DFT results

formula, space group, theory, result
Y6MoO12, "R-3, rhombohedral", r2SCAN+D3(BJ), mean electronic relative permittivity 4.457; long-wavelength refractive index (mean over directions) 2.111; birefringence (extraordinary less ordinary index) -0.057
Hf2ZrSiO8, "I-4, tetragonal", DFT (PBEsol), mean electronic relative permittivity 4.840; long-wavelength refractive index (mean over directions) 2.200; birefringence (extraordinary less ordinary index) -0.074
Mg2SiGeO6, C2/m, DFT (PBEsol), mean electronic relative permittivity 3.654; mean lattice thermal conductivity at 300 K 9.130 W/(m K); mean lattice thermal conductivity at 300 K with a single isotope of each element 9.236 W/(m K); long-wavelength refractive index (mean over directions) 1.911
CaSb2TiO6, R3, r2SCAN meta-GGA, mean electronic relative permittivity 4.469; long-wavelength refractive index (mean over directions) 2.114; birefringence (extraordinary less ordinary index) -0.163